First-principles data

According to r2SCAN+rVV10, HfCl4 adsorbed on a full inhibitor layer of octylphosphonic acid (bound by OctPO3H2 + OH* → PC8H17O3* + H* + H2O; 5.0 per nm²), less one molecule per cell, on amorphous HfO<sub>2</sub> film surface with an areal OH density of 6.7/nm² (lateral cell area: 1.19 nm²) (remark: one patch of a glass that a learned potential made; the reference layer relaxed to a lower form) has a d(Cl_ads–H_surf), shortest of 2.42 Å, a minimum interatomic distance between Hf of the adsorbed molecule and O of the inhibitor layer of 2.11 Å, a height of the precursor Hf atom above the topmost heavy atom of the undisturbed layer of -8.8 Å and a Bader net charge of the adsorbate of -0.08 e.